Formula, System, Method, Remark, "Core-level Al 2p3/2 binding energy (from the vacuum level of the adsorbate-free surface, calibrated to one measured line) [eV]"
bare alpha-Al2O3 (0001), "surface Al atom (bonded to 3 O, and to O of the adsorbate; 0.3 Å above the adsorbate-free surface's top heavy atom) beside intact adsorbed MeOH, coverage = 0.73/nm2", HSE06 ΔSCF on r2SCAN+rVV10 geometries, "its calibration, in a metal, may not carry over", 78.57